First-principles data

[r²SCAN+U] Ba2 Hf1 Mo1 O6 (space group P4/mmm): site magnetic moment (max.) = 1.17 μ_B, energy gain of the FM state over the most stable alternative spin configuration = -22 meV per magnetic atom
[r²SCAN+U] Au1 F6 Fe1 Rb2 (space group I4/m): average volume per atom = 18 Å³ per atom